Computed values

crystal; space group; theory; static dielectric constant; lab value
K2AlF5·H2O; Cmcm, #63; r²SCAN; 5.9; -
In2Sn2O7; Fd-3m; r²SCAN; 26.5; -
P1 S2 Se2 Y1; P-1, #2; r2SCAN and r2SCAN+rVV10; 8.6; -
gamma-iron(III) oxyhydroxide; Cmc21, #36; r2SCAN+U+rVV10 and HSE06; 13.4; FeO(OH) (goethite, Pnma): static permittivity 11.7 (natural mineral)
Ir1 O6 Sc1 Ti1; P-31c, #163; PBEsol+U; 38.9; -
F6 Ni1 Sc1; R-3, #148; r2SCAN+U and PBEsol+U; 8.8; -
Rb2Mo3O10; C2/c; r²SCAN; 7.7; -
Li5 O5 Ta1; C2/m, #12; r²SCAN; 20.2; -